Relaxed structures from a DFT study of a regular Si-O bond near the interface of HfO2/nitrided SiO2 on Si(001)

They can include metastable forms and reference structures, such as a clean host or a free molecule. Learned potentials proposed many of the starting structures, and made any amorphous part.

A reaction's end (H6Hf33N8O123Si124), relaxed in r2SCAN:
294
Lattice="10.8885 0 0 0 10.8885 0 0.129 1.8907 38.3862" pbc="T T T"
O 0.257 6.112 0.007
O 2.264 8.237 0.051
Si 6.537 1.26 0.295
Si 1.689 2.235 0.258
Si 7.035 7.473 0.325
Si 9.17 9.772 0.329
Si 9.979 4.987 0.355
Si 4.73 10.561 0.419
Si 3.865 4.448 0.51
Si 1.239 7.167 0.815
Si 2.832 0.568 1.518
Si 5.559 3.154 1.507
Si 0.075 3.268 1.642
Si 8.254 5.963 1.641
Si 5.498 8.691 1.649
Si 8.139 0.42 1.774
Si 10.784 8.751 1.768
Si 2.745 5.866 1.989
Si 6.876 4.548 2.933
Si 1.43 10.111 2.94
Si 4.139 1.891 2.99
Si 9.575 1.873 2.972
Si 9.486 7.335 3.125
Si 4.16 7.355 3.082
Si 6.819 9.95 3.148
Si 1.341 4.504 3.217
Si 0.077 0.543 4.353
Si 5.443 0.499 4.394
Si 8.213 3.224 4.355
Si 5.544 5.943 4.362
Si 2.746 8.724 4.37
Si 2.792 3.179 4.461
Si 10.876 5.957 4.459
Si 8.173 8.651 4.518
Si 6.84 1.862 5.72
Si 4.156 4.601 5.739
Si 1.403 7.337 5.743
Si 9.597 10.056 5.738
Si 1.408 1.842 5.806
Si 9.529 4.575 5.792
Si 6.836 7.275 5.835
Si 4.094 10.048 5.782
Si 8.21 0.514 7.085
Si 0.038 3.229 7.138
Si 5.495 3.222 7.101
Si 2.78 5.963 7.086
Si 0.035 8.68 7.109
Si 5.458 8.673 7.141
Si 2.75 0.489 7.175
Si 8.203 5.929 7.183
Si 4.126 1.886 8.495
Si 9.539 1.86 8.479
Si 1.423 4.611 8.47
Si 6.818 4.572 8.497
Si 4.113 7.298 8.492
Si 9.602 7.304 8.506
Si 1.373 10.009 8.497
Si 6.859 10.048 8.475
Si 5.499 0.531 9.849
Si 10.902 0.498 9.829
Si 8.197 3.243 9.837
Si 2.713 8.622 9.829
Si 8.206 8.657 9.832
Si 2.771 3.267 9.858
Si 5.461 5.923 9.858
Si 0.103 5.958 9.882
Si 4.079 10.001 11.101
Si 1.36 1.901 11.156
Si 6.82 1.957 11.229
Si 9.596 4.575 11.184
Si 6.861 7.26 11.184
Si 9.585 9.991 11.194
Si 4.094 4.629 11.29
Si 1.479 7.268 11.32
Si 5.374 8.572 12.433
Si 2.731 11.396 12.418
Si 8.218 11.428 12.441
Si 10.929 3.245 12.591
Si 8.276 5.928 12.562
Si 0.075 8.635 12.595
Si 5.463 3.329 12.671
Si 2.839 5.952 12.817
Si 6.718 10.07 13.543
Si 3.991 1.882 13.827
Si 9.546 1.807 13.882
Si 1.452 10.045 13.852
Si 9.638 7.276 13.991
Si 1.365 4.569 14.104
Si 6.889 4.704 14.058
Si 4.314 7.32 14.2
Si 7.832 8.503 14.747
Si 5.217 11.168 14.942
Si 8.378 3.33 15.22
Si 3.038 9.008 15.232
Si 0.212 11.507 15.185
Si 2.412 2.832 15.303
Si 6.503 6.708 15.373
Si 10.59 5.609 15.483
O 9.518 4.406 15.603
O 4.169 10.123 15.632
O 1.273 1.723 15.789
O 6.024 0.98 16.134
H 7.989 9.156 16.053
O 10.345 10.67 16.372
H 3.097 3.32 16.52
O 2.288 8.611 16.628
O 7.869 2.724 16.65
O 7.282 6.713 16.916
O 10.776 5.908 17.093
Si 7.027 1.486 17.259
O 8.016 11.15 17.627
Si 9.432 10.358 17.66
O 2.278 6.299 17.8
O 4.469 7.815 17.841
O 9.259 8.725 17.831
Si 2.834 7.804 17.935
Si 7.995 7.703 18.048
O 6.054 1.995 18.449
Si 0.865 5.712 18.376
O 6.834 8.729 18.511
O 1.404 4.183 18.74
O 4.209 3.973 18.802
O 10.196 11.003 18.943
Si 5.436 8.192 19.09
Si 5.632 3.322 19.26
O 8.312 6.705 19.338
N 2.401 8.349 19.453
Si 2.793 4.249 19.602
N 6.926 4.301 19.565
O 0.265 6.403 19.726
O 5.735 6.838 19.942
O 2.783 11.082 19.856
O 4.85 9.384 20.005
Si 7.039 5.878 20.09
O 8.481 1.903 20.194
Si 3.242 9.572 20.241
Si 9.662 11.741 20.268
O 2.804 5.559 20.517
O 2.813 2.937 20.643
O 0.121 1.682 20.895
O 5.42 2.768 20.877
O 9.78 4.203 21.078
Hf 1.797 7.269 21.19
O 9.44 10.564 21.347
Hf 7.708 3.396 21.448
Hf 9.733 6.295 21.49
H 6.851 11.404 21.467
O 10.764 8.229 21.604
Hf 1.943 11.519 21.579
Si 4.032 2.818 21.714
N 7.573 5.648 21.697
Si 10.616 3.031 21.86
N 2.69 9.44 21.87
O 8.308 8.227 21.958
O 6.992 1.126 22.2
Si 9.581 9.192 22.16
O 0.643 5.859 22.3
O 3.6 1.433 22.468
O 1.083 3.316 22.628
O 9.35 2.497 22.727
O 4.058 4.003 22.812
O 2.976 6.741 22.862
H 6.307 11.853 22.867
O 5.481 8.178 23.039
Hf 7.117 7.127 23.238
Hf 2.133 4.941 23.438
O 7.04 3.473 23.466
O 1.368 11.311 23.5
O 9.22 6.355 23.658
Hf 3.644 8.521 23.67
O 9.69 9.615 23.731
O 1.443 8.369 24.31
Hf 8.37 2.308 24.545
Hf 3.07 1.281 24.581
O 4.95 2.109 24.597
Hf 5.35 4.142 24.555
O 6.353 5.911 24.77
O 7.074 11.569 24.833
Hf 0.561 9.999 24.939
O 2.047 3.026 25.047
O 1.071 5.654 24.997
O 3.599 10.282 25.02
O 7.506 8.297 25.057
O 9.819 11.826 25.082
O 9.912 3.656 25.175
O 3.602 4.934 25.159
Hf 9.927 5.649 25.344
Hf 8.317 10.091 25.351
O 3.739 7.656 25.515
Hf 0.333 2.292 25.969
Hf 1.938 7.239 26.013
O 1.5 11.504 26.003
O 9.949 9.459 26.282
Hf 5.78 1.426 26.48
O 7.737 2.583 26.451
Hf 6.911 6.868 26.539
O 5.339 3.596 26.607
O 8.475 5.728 26.631
O 3.659 1.624 26.685
O 1.433 9.08 26.756
Hf 3.221 3.796 26.85
O 10.86 6.7 27.056
Hf 3.07 10.4 27.188
O 5.584 8.201 27.337
O 7.73 10.882 27.303
O 10.237 1.802 27.633
O 1.404 3.239 27.59
O 2.617 5.941 27.644
O 5.102 10.645 27.556
O 5.841 5.77 27.921
O 8.098 8.208 28.012
Hf 10.085 8.494 28.002
Hf 8.299 1.81 28.272
O 6.219 1.96 28.43
Hf 6.576 9.559 28.54
Hf 4.394 7.18 28.622
O 3.089 8.797 28.629
O 1.933 11.238 28.662
O 3.887 3.819 28.842
Hf 5.942 3.923 28.81
Hf 0.898 5.744 28.869
Hf 0.733 1.975 29.2
O 7.928 3.61 29.336
O 10.32 10.034 29.265
O 0.562 7.682 29.362
O 10.708 4.089 29.519
O 5.612 8.321 29.841
Hf 1.535 9.602 29.929
O 9.537 1.71 29.989
O 4.639 6.056 30.331
O 7.373 10.489 30.277
O 2.06 5.675 30.37
O 1.994 2.881 30.603
Hf 3.425 4.379 30.801
O 5.529 3.588 30.891
Hf 9.301 3.704 30.894
O 0.857 11.609 30.937
O 8.819 5.604 31.123
O 3.026 9.797 31.16
Hf 9.733 10.92 31.216
O 0.188 9.281 31.648
Hf 5.475 7.47 31.729
Si 6.704 10.667 31.853
N 5.554 11.959 32.061
Si 6.049 2.669 32.153
O 7.735 2.772 32.307
O 0.148 4.114 32.342
Hf 1.189 2.265 32.398
N 5.719 9.384 32.385
Si 8.474 6.398 32.494
O 9.118 7.905 32.525
N 10.129 1.713 32.613
O 6.897 6.489 32.634
O 0.55 6.681 32.602
Hf 4.002 10.471 32.645
Si 10.717 8.138 32.722
N 8.17 10.979 32.661
O 3.087 3.865 32.817
O 3.997 6.952 32.897
Si 8.594 12.482 33.294
Si 10.886 5.357 33.369
O 5.58 3.446 33.501
O 2.606 12.049 33.489
O 9.288 5.582 33.659
O 2.927 9.487 33.998
Si 4.146 3.881 34.078
O 0.318 8.655 34.169
Si 3.971 6.803 34.498
O 0.719 5.056 34.791
Si 1.819 8.632 34.782
O 8.282 1.891 34.876
O 1.05 2.525 34.852
O 4.252 5.262 34.874
Si 2.502 1.754 35.015
O 2.482 7.173 35.021
O 3.683 2.814 35.213
O 5.142 7.695 35.216
Si 0.446 3.791 35.763
O 9.747 3.71 35.976
O 1.602 9.274 36.237
Si 8.686 2.53 36.326
O 2.519 11.675 36.265
O 4.255 9.712 36.627
Si 5.143 8.353 36.69
Si 2.739 10.2 36.879
O 7.399 3.106 37.155
O 1.224 3.727 37.16
O 6.591 8.74 37.296
O 9.565 12.402 37.263
H 9.603 6.363 37.442
H 4.629 12.101 37.389
O 4.464 7.269 37.66
O 2.924 5.269 38.279
O 8.259 10.487 38.263

A reaction's end (H6Hf33N8O123Si124), relaxed in r2SCAN:
294
Lattice="10.8885 0 0 0 10.8885 0 0.129 1.8907 38.3862" pbc="T T T"
O 0.239 6.12 0.001
O 2.249 8.241 0.046
Si 6.524 1.264 0.287
Si 1.675 2.237 0.254
Si 9.962 4.994 0.35
Si 7.022 7.479 0.321
Si 9.156 9.777 0.325
Si 4.715 10.567 0.414
Si 3.849 4.451 0.504
Si 1.223 7.172 0.812
Si 2.818 0.574 1.516
Si 5.544 3.159 1.501
Si 0.058 3.273 1.633
Si 8.239 5.969 1.639
Si 5.483 8.697 1.643
Si 8.124 0.426 1.767
Si 10.769 8.757 1.765
Si 2.729 5.87 1.983
Si 6.858 4.555 2.928
Si 1.413 10.118 2.938
Si 4.123 1.899 2.987
Si 9.558 1.88 2.965
Si 9.469 7.343 3.123
Si 4.143 7.362 3.075
Si 6.802 9.957 3.142
Si 1.323 4.51 3.209
Si 0.059 0.552 4.348
Si 8.196 3.231 4.35
Si 5.428 0.505 4.39
Si 5.526 5.95 4.357
Si 2.729 8.729 4.365
Si 2.774 3.188 4.456
Si 10.86 5.963 4.455
Si 8.155 8.66 4.514
Si 6.823 1.87 5.715
Si 4.136 4.611 5.734
Si 1.386 7.344 5.739
Si 9.578 10.066 5.734
Si 1.388 1.852 5.801
Si 9.511 4.583 5.787
Si 6.817 7.284 5.83
Si 4.078 10.053 5.777
Si 8.192 0.523 7.083
Si 5.474 3.23 7.092
Si 10.907 3.239 7.137
Si 2.762 5.974 7.086
Si 5.441 8.68 7.14
Si 10.905 8.688 7.102
Si 2.732 0.496 7.164
Si 8.184 5.938 7.175
Si 4.105 1.892 8.485
Si 9.52 1.87 8.479
Si 1.403 4.623 8.469
Si 6.795 4.583 8.485
Si 4.094 7.309 8.496
Si 9.582 7.314 8.498
Si 1.355 10.019 8.487
Si 6.84 10.058 8.473
Si 5.475 0.541 9.845
Si 10.889 0.505 9.824
Si 2.75 3.268 9.848
Si 8.169 3.255 9.827
Si 2.693 8.641 9.827
Si 8.191 8.666 9.828
Si 5.443 5.928 9.856
Si 0.082 5.974 9.879
Si 4.055 10.02 11.108
Si 1.343 1.907 11.156
Si 6.791 1.971 11.222
Si 9.568 4.587 11.169
Si 6.843 7.273 11.179
Si 9.575 9.998 11.189
Si 4.073 4.624 11.28
Si 1.456 7.292 11.317
Si 5.35 8.58 12.428
Si 2.717 11.419 12.44
Si 8.199 11.44 12.416
Si 10.895 3.252 12.57
Si 8.264 5.947 12.556
Si 0.063 8.66 12.614
Si 5.432 3.328 12.681
Si 2.808 5.948 12.786
Si 6.704 10.089 13.519
Si 9.517 1.811 13.866
Si 3.966 1.894 13.879
Si 1.438 10.077 13.884
Si 6.867 4.723 14.038
Si 9.624 7.29 14.001
Si 1.335 4.57 14.061
Si 4.278 7.3 14.168
Si 7.809 8.522 14.734
Si 5.203 11.149 14.942
Si 8.358 3.351 15.189
Si 3.021 8.977 15.224
Si 0.191 11.56 15.204
Si 2.387 2.889 15.331
Si 6.477 6.723 15.35
Si 10.587 5.604 15.477
O 9.493 4.42 15.603
O 4.232 10.013 15.583
O 1.173 1.85 15.78
H 7.954 9.179 16.042
O 5.998 0.924 16.171
O 10.369 10.725 16.424
H 3.023 3.571 16.471
O 7.829 2.738 16.612
O 2.286 8.577 16.632
O 7.264 6.731 16.895
O 10.805 5.868 17.095
Si 7.025 1.492 17.24
O 3.312 1.241 17.401
O 8.024 11.18 17.629
H 4.237 1.234 17.667
Si 9.429 10.378 17.68
O 2.3 6.258 17.831
O 4.473 7.801 17.834
O 9.253 8.743 17.808
Si 2.841 7.771 17.934
Si 7.98 7.73 18.013
H 2.851 11.742 18.161
O 6.053 2.014 18.435
Si 0.878 5.679 18.389
O 6.824 8.759 18.485
O 1.409 4.152 18.788
O 4.23 3.976 18.877
O 10.135 10.99 19.013
Si 5.429 8.228 19.072
Si 5.653 3.313 19.3
O 8.301 6.734 19.306
N 2.41 8.31 19.46
N 6.915 4.338 19.579
Si 2.797 4.205 19.651
O 0.272 6.389 19.732
O 2.682 11.046 19.838
O 5.734 6.891 19.957
O 4.819 9.432 19.953
Si 7.035 5.929 20.071
Si 3.217 9.559 20.239
O 8.407 1.9 20.297
Si 9.6 11.745 20.328
O 2.781 5.495 20.599
O 2.86 2.864 20.663
O 0.094 1.686 20.903
O 5.495 2.688 20.912
O 9.798 4.225 21.091
Hf 1.808 7.262 21.203
Hf 7.753 3.529 21.441
O 9.409 10.6 21.442
Hf 9.754 6.332 21.491
O 10.783 8.258 21.594
Hf 1.934 11.53 21.604
Si 4.093 2.756 21.735
N 7.594 5.695 21.675
Si 10.617 3.032 21.867
N 2.695 9.444 21.874
O 8.34 8.215 21.965
Si 9.595 9.198 22.183
O 0.644 5.881 22.32
O 3.616 1.39 22.491
O 1.094 3.317 22.617
O 9.345 2.505 22.732
O 4.088 3.969 22.804
O 2.995 6.745 22.867
O 5.487 8.161 23.041
Hf 7.129 7.14 23.25
O 7.016 3.399 23.385
Hf 2.163 4.939 23.415
O 1.36 11.309 23.509
O 9.228 6.344 23.66
Hf 3.658 8.529 23.675
O 9.711 9.577 23.761
O 1.458 8.365 24.31
Hf 8.373 2.3 24.541
Hf 3.085 1.27 24.593
O 4.952 2.108 24.626
Hf 5.362 4.123 24.551
O 6.393 5.878 24.761
O 7.113 11.567 24.754
O 2.058 3.014 25.045
O 1.095 5.64 24.985
Hf 0.571 9.988 24.956
O 3.6 10.27 25.033
O 3.62 4.92 25.138
O 7.509 8.292 25.059
O 9.827 11.83 25.074
O 9.921 3.655 25.176
Hf 9.949 5.644 25.342
Hf 8.319 10.093 25.346
O 3.755 7.643 25.51
Hf 0.34 2.289 25.963
Hf 1.953 7.227 26.004
O 1.507 11.498 26.011
O 9.954 9.483 26.3
O 7.725 2.582 26.434
Hf 5.789 1.412 26.475
Hf 6.925 6.855 26.541
O 5.343 3.594 26.614
O 8.498 5.731 26.635
O 3.667 1.614 26.699
Hf 3.228 3.788 26.845
O 1.44 9.066 26.757
O 10.878 6.695 27.045
Hf 3.073 10.393 27.198
O 5.593 8.19 27.332
O 7.705 10.891 27.272
O 10.236 1.802 27.625
O 1.408 3.236 27.588
O 2.628 5.93 27.635
O 5.104 10.634 27.558
O 5.854 5.764 27.921
O 8.104 8.208 28.004
Hf 10.093 8.485 27.998
Hf 8.299 1.816 28.266
O 6.221 1.953 28.424
Hf 6.578 9.551 28.536
Hf 4.399 7.173 28.617
O 3.092 8.787 28.633
O 1.93 11.228 28.665
O 3.887 3.814 28.839
Hf 5.941 3.916 28.808
Hf 0.904 5.732 28.863
Hf 0.733 1.971 29.195
O 7.931 3.602 29.328
O 10.318 10.023 29.264
O 0.565 7.67 29.36
O 10.71 4.08 29.518
O 5.616 8.315 29.837
Hf 1.534 9.593 29.933
O 9.534 1.701 29.977
O 4.643 6.05 30.326
O 7.375 10.485 30.272
O 2.063 5.67 30.363
O 1.996 2.875 30.599
Hf 3.426 4.374 30.798
O 5.525 3.582 30.888
Hf 9.307 3.69 30.9
O 0.852 11.607 30.935
O 8.815 5.589 31.119
O 3.026 9.797 31.158
Hf 9.729 10.917 31.209
O 0.186 9.279 31.646
Hf 5.476 7.465 31.727
Si 6.704 10.663 31.849
N 5.552 11.953 32.058
Si 6.043 2.664 32.151
O 7.726 2.77 32.301
O 0.154 4.117 32.334
Hf 1.188 2.266 32.394
N 5.72 9.38 32.38
Si 8.473 6.389 32.488
O 9.116 7.898 32.512
N 10.117 1.731 32.591
O 6.896 6.482 32.63
O 0.552 6.681 32.597
Hf 4.002 10.466 32.646
Si 10.713 8.134 32.718
N 8.171 10.978 32.656
O 3.082 3.863 32.813
O 3.995 6.95 32.891
Si 8.589 12.484 33.287
Si 10.889 5.357 33.365
O 5.572 3.44 33.499
O 2.602 12.047 33.484
O 9.29 5.579 33.654
O 2.918 9.484 33.991
Si 4.139 3.879 34.076
O 0.309 8.652 34.166
Si 3.966 6.802 34.493
O 1.04 2.523 34.842
O 0.718 5.053 34.787
Si 1.811 8.629 34.778
O 8.278 1.891 34.868
O 4.249 5.261 34.868
Si 2.494 1.752 35.011
O 2.475 7.169 35.012
O 3.672 2.814 35.21
O 5.133 7.698 35.211
Si 0.439 3.788 35.758
O 9.739 3.711 35.967
O 1.596 9.269 36.233
Si 8.677 2.532 36.321
O 2.505 11.672 36.258
O 4.245 9.714 36.621
Si 5.133 8.355 36.687
Si 2.728 10.199 36.877
O 7.388 3.109 37.145
O 1.215 3.721 37.154
O 6.579 8.742 37.292
O 9.555 12.405 37.258
H 9.586 6.373 37.435
H 4.61 12.107 37.384
O 4.449 7.27 37.651
O 2.908 5.273 38.27
O 8.245 10.493 38.256

A reaction's end (H6Hf33N8O123Si124), relaxed in r2SCAN:
294
Lattice="10.8885 0 0 0 10.8885 0 0.129 1.8907 38.3862" pbc="T T T"
O 2.303 8.228 0.051
Si 1.715 2.244 0.242
Si 6.557 1.264 0.296
Si 10.009 4.982 0.327
Si 7.061 7.478 0.301
Si 9.193 9.772 0.316
Si 4.759 10.561 0.402
Si 3.889 4.45 0.484
Si 1.264 7.158 0.798
Si 2.856 0.566 1.488
Si 5.58 3.156 1.487
Si 0.104 3.271 1.622
Si 8.28 5.959 1.606
Si 5.526 8.69 1.627
Si 10.807 8.745 1.744
Si 8.163 0.415 1.761
Si 2.768 5.857 1.97
Si 9.609 1.867 2.94
Si 6.905 4.546 2.9
Si 1.456 10.105 2.907
Si 4.162 1.886 2.965
Si 4.189 7.348 3.05
Si 9.51 7.326 3.098
Si 6.845 9.944 3.131
Si 1.367 4.498 3.2
Si 0.107 0.537 4.319
Si 8.248 3.218 4.312
Si 5.574 5.938 4.327
Si 2.774 8.717 4.331
Si 5.469 0.495 4.369
Si 2.82 3.17 4.437
Si 10.901 5.951 4.434
Si 8.2 8.641 4.494
Si 6.882 1.861 5.677
Si 4.19 4.595 5.703
Si 1.435 7.332 5.705
Si 4.118 10.035 5.747
Si 9.629 10.05 5.703
Si 1.435 1.828 5.775
Si 9.554 4.56 5.757
Si 6.861 7.264 5.804
Si 8.239 0.507 7.046
Si 2.813 5.959 7.046
Si 2.777 0.473 7.139
Si 0.063 3.213 7.102
Si 5.545 3.223 7.052
Si 8.228 5.913 7.143
Si 0.072 8.677 7.067
Si 5.479 8.66 7.105
Si 9.572 1.84 8.448
Si 4.186 1.87 8.416
Si 1.455 4.599 8.414
Si 9.633 7.293 8.441
Si 6.879 10.041 8.425
Si 6.844 4.574 8.474
Si 4.138 7.288 8.467
Si 1.406 9.993 8.47
Si 5.518 0.515 9.806
Si 8.223 3.226 9.793
Si 2.845 3.253 9.753
Si 5.485 5.926 9.847
Si 0.136 5.958 9.815
Si 2.746 8.61 9.813
Si 8.228 8.638 9.755
Si 0.045 11.361 9.803
Si 1.48 1.876 11.042
Si 9.634 4.577 11.102
Si 9.591 9.936 11.138
Si 4.111 9.99 11.092
Si 6.84 1.935 11.178
Si 4.104 4.601 11.244
Si 6.889 7.294 11.153
Si 1.497 7.247 11.286
Si 0.201 3.27 12.398
Si 2.751 11.371 12.412
Si 8.241 11.393 12.366
Si 8.304 5.93 12.481
Si 5.429 8.615 12.457
Si 5.471 3.299 12.619
Si 0.061 8.579 12.564
Si 2.849 5.919 12.782
Si 9.754 1.797 13.566
Si 6.762 10.126 13.621
Si 4.021 1.86 13.827
Si 1.405 10.013 13.815
Si 6.896 4.721 13.942
Si 9.649 7.196 13.987
Si 1.361 4.533 14.071
Si 4.318 7.288 14.153
Si 7.864 8.467 14.714
Si 8.474 3.245 14.766
Si 5.17 11.146 15.036
Si 2.967 8.933 15.164
Si 0.172 11.504 15.15
Si 2.403 2.799 15.266
Si 6.499 6.691 15.328
Si 10.529 5.452 15.504
O 4.094 10.044 15.535
O 7.896 1.995 15.633
O 9.445 4.238 15.621
O 1.266 1.688 15.755
H 8.052 9.079 16.034
O 10.226 10.77 16.365
O 5.678 0.831 16.468
H 3.057 3.302 16.492
O 2.207 8.607 16.574
Si 7.036 1.56 16.908
O 7.222 6.722 16.892
O 10.732 5.705 17.121
O 6.612 3.02 17.494
Si 9.311 10.45 17.665
O 7.927 11.314 17.652
O 2.179 6.354 17.795
O 4.365 7.839 17.857
Si 2.729 7.859 17.924
O 9.141 8.804 17.864
Si 7.9 7.725 18.04
Si 0.841 5.661 18.41
O 4.238 4.178 18.493
O 6.731 8.746 18.48
Si 5.665 3.406 18.746
O 1.5 4.196 18.831
O 10.048 11.073 18.978
Si 5.341 8.23 19.09
H 4.446 1.452 19.176
O 5.332 1.839 19.27
O 8.175 6.67 19.305
N 2.282 8.467 19.421
Si 2.977 4.387 19.54
O 0.218 6.388 19.735
N 6.593 4.272 19.846
O 2.784 11.206 19.927
O 5.645 6.904 19.983
O 4.764 9.435 19.989
Si 6.908 5.902 20.147
Si 3.167 9.646 20.232
Si 9.536 11.782 20.331
O 8.331 1.923 20.37
O 2.899 5.722 20.424
O 3.25 3.122 20.584
H 5.686 1.879 20.693
O 10.928 1.712 20.904
O 9.728 4.236 21.135
Hf 1.781 7.293 21.165
O 9.424 10.6 21.42
Hf 9.708 6.329 21.525
O 5.712 2.334 21.622
Hf 7.652 3.526 21.558
O 10.735 8.248 21.621
N 7.544 5.72 21.725
Hf 1.825 11.499 21.657
Si 4.157 2.819 21.88
Si 10.577 3.052 21.887
N 2.615 9.468 21.865
O 8.289 8.25 21.99
Si 9.562 9.212 22.198
O 0.648 5.875 22.288
O 3.391 1.533 22.54
O 1.103 3.336 22.557
O 9.341 2.512 22.804
O 4.107 4.084 22.879
O 2.942 6.765 22.867
O 5.435 8.195 23.055
Hf 7.08 7.184 23.278
Hf 2.115 4.966 23.451
O 7.069 3.545 23.577
O 1.29 11.315 23.566
O 9.214 6.362 23.677
Hf 3.598 8.547 23.684
O 9.675 9.618 23.772
O 1.415 8.387 24.342
Hf 3.027 1.305 24.631
O 4.896 2.156 24.644
Hf 8.368 2.35 24.627
Hf 5.335 4.186 24.63
O 6.322 5.961 24.809
O 7.081 11.621 24.797
O 1.051 5.683 24.998
Hf 0.529 10.004 25.003
O 3.55 10.297 25.044
O 1.99 3.042 25.077
O 7.479 8.33 25.083
O 3.568 4.945 25.222
O 9.803 11.839 25.151
O 9.916 3.683 25.251
Hf 9.911 5.675 25.379
Hf 8.29 10.131 25.359
O 3.714 7.67 25.51
Hf 0.304 2.297 26.045
Hf 1.922 7.249 26.033
O 1.476 11.515 26.061
O 9.905 9.468 26.322
Hf 5.769 1.442 26.496
O 7.723 2.569 26.533
Hf 6.896 6.898 26.576
O 3.635 1.646 26.73
O 5.328 3.61 26.663
O 8.453 5.747 26.657
O 1.406 9.085 26.794
Hf 3.196 3.786 26.892
O 10.844 6.72 27.081
Hf 3.044 10.414 27.218
O 5.541 8.21 27.349
O 7.685 10.884 27.298
O 1.385 3.24 27.644
O 5.076 10.657 27.551
O 10.199 1.807 27.711
O 2.605 5.969 27.677
O 5.827 5.786 27.95
O 8.068 8.22 28.048
Hf 10.056 8.513 28.04
Hf 8.265 1.762 28.359
O 6.185 1.955 28.467
Hf 6.533 9.57 28.547
Hf 4.369 7.182 28.645
O 3.072 8.813 28.652
O 1.912 11.255 28.698
Hf 5.916 3.926 28.821
O 3.864 3.827 28.88
Hf 0.894 5.782 28.901
Hf 0.718 1.988 29.259
O 7.908 3.619 29.328
O 10.293 10.056 29.305
O 0.544 7.707 29.393
O 10.675 4.156 29.523
O 5.592 8.331 29.855
Hf 1.529 9.615 29.958
O 9.541 1.753 30.09
O 7.314 10.564 30.241
O 2.049 5.692 30.407
O 4.617 6.072 30.357
O 1.948 2.917 30.653
Hf 3.412 4.393 30.84
O 5.55 3.62 30.914
Hf 9.244 3.8 30.854
O 0.871 11.611 30.979
O 8.764 5.684 31.125
O 3.032 9.816 31.166
Hf 9.756 10.92 31.285
Hf 5.44 7.497 31.747
O 0.205 9.27 31.677
Si 6.676 10.706 31.834
N 5.545 12.001 32.08
Si 6.08 2.699 32.175
O 7.782 2.774 32.326
O 10.931 4.066 32.374
N 5.703 9.417 32.372
Hf 1.161 2.246 32.459
Si 8.434 6.45 32.521
O 0.503 6.649 32.583
O 9.105 7.943 32.557
N 8.139 10.979 32.649
O 6.861 6.537 32.672
Si 10.714 8.123 32.739
Hf 3.993 10.5 32.657
N 10.185 12.447 32.784
O 3.113 3.888 32.85
O 3.965 6.961 32.913
Si 8.6 12.446 33.336
Si 10.827 5.344 33.373
O 5.623 3.489 33.52
O 2.636 12.066 33.518
O 9.238 5.603 33.67
O 2.913 9.486 33.984
Si 4.183 3.904 34.1
O 0.32 8.609 34.191
Si 3.974 6.817 34.515
O 0.692 5.073 34.782
Si 1.821 8.638 34.797
O 8.236 1.866 34.902
O 1.095 2.559 34.855
O 4.272 5.282 34.901
Si 2.543 1.782 35.038
O 2.498 7.19 35.07
O 3.734 2.828 35.233
O 5.158 7.717 35.198
Si 0.447 3.805 35.757
O 9.747 3.694 35.938
O 1.6 9.324 36.23
Si 8.688 2.525 36.325
O 2.542 11.71 36.294
O 4.266 9.727 36.602
Si 5.161 8.372 36.673
Si 2.757 10.222 36.878
O 7.417 3.121 37.158
O 1.217 3.75 37.155
O 6.61 8.759 37.269
O 9.588 12.413 37.258
H 9.639 6.351 37.414
H 4.681 12.1 37.368
O 4.489 7.286 37.645
O 2.955 5.268 38.246
O 8.287 10.488 38.239
O 0.418 7.995 38.364
